Simulation summary

When a neutral O-site vacancy (site 2 of 3) in tavorite-type HFeSO5 (32-atom supercell) is calculated with r2SCAN (remark: not the ground state), the total magnetization of the cell is 20 μB and the largest local spin magnetic moment μ_spin is 4.110 μB.